Computed values

Calculations on tetragonal ordered Cs0.5Rb0.5MgAs in P4mm, tetragonal with GGA-PBEsol (remark: without LO-TO splitting) yield a maximum zone-center phonon frequency (no LO-TO splitting) of 285 cm^-1.
Calculations on monoclinic InGaScAsS3 in Cm, monoclinic with SCAN+rVV10 (remark: doubtful) yield a directional harmonic mean hole mass ⟨1/m_h*⟩⁻¹ of 0.495 mₑ.